PBE0@PBE predicts that a (010)-oriented surface of monoclinic digallium trisulfide (Cc, no. 9) (9.5 Å film) has a calculated energy gap of 3.80 eV. Experimentally, bulk Ga2S3 (Cc) has a band gap of 2.8 eV.

PBE predicts that a (100)-oriented surface of orthorhombic AlGa₂As₃ (Imm2, no. 44) (8.1 Å film) has a calculated energy gap of 1.12 eV.

HSE03 predicts that α-gallium sesquioxide (R-3c, no. 167) has a calculated energy gap of 4.29 eV. Measurements on it find a band gap of 5.1 eV (α, corundum).

r²SCAN0 gives monoclinic TiSiO₄ (titanium orthosilicate) (P2, no. 3) a calculated energy gap of 6.86 eV.